With HSE06 hybrid DFT, we obtain for a (11-20) slab of K2CuCoH6 (roughly 11 angstroms thick, using the ordered phase's crystallographic axes) an IP of 3.73 eV.
Calculations on Sc3GeN in P4/mbm with r2SCAN-L (remark: doubtful: it includes the strain energy of another functional's geometry) yield a formation energy from the elements of -1.23 eV/atom.
With HSE06 hybrid DFT, we obtain for V2CdCl6 in C2/m (remark: not the ground state) a calculated bandgap of 3.33 eV.
Calculations on Ag substituting for K (site 1 of 2) in K2GeSe3 in P-1 (1 of 12 replaced) with DSH yield a calculated width of the largest electronic gap close to EF of 3.652 eV and a calculated electronic gap between occupied and empty levels of 3.652 eV.
With DFT (PBEsol), we obtain for Ru substituting for Rh in CeRhIn5 in P4/mmm (1 of 4 replaced) a net magnetic moment of the simulation cell (spin only) of 2.575 μ_B and a largest atomic spin magnetic moment of 0.539 μ_B.
Calculations on the (11-20) surface of Co2PtNiCu4 in P3m1 (6.4 Å thick) with r2SCAN+rVV10 yield a work function of 4.69 eV.
With r2SCAN meta-GGA, we obtain for P substituting for Ge in Zr3GeO8 in I-42m (1 of 4 replaced) a lattice parameter along the a axis of 5.013 angstrom, a c of 10.51 angstrom, an average distance from the impurity site to the 4 nearest atoms of 1.560 angstrom and a per-atom volume change ΔV/V0 of 0.028 %.
Calculations on the (100) surface of CaMgSb in I4/mmm (4.4 Å thick) with PET-OMat-S (machine-learned potential) yield a γ_surf of 0.66 J m-2.